[PBEsol] VO₂ (vanadium dioxide) (#2), (010) surface, 5.0 Å film: electron work function = 4.81 eV [expt.: VO2 (P21/c): work function 4.81 eV]